Computed values

At the r²SCAN level, cubic potassium hexafluoroantimonate(V) shows an occupation n_2p per F atom of 5.6 and a fluorine 2p band centre (filled states only, valence band top at zero) of -1.16 eV.
At the r2SCAN + spin-orbit coupling level, ScIn₄Cl₇ (#12) shows a r²SCAN bandgap including SOC of 1.76 eV.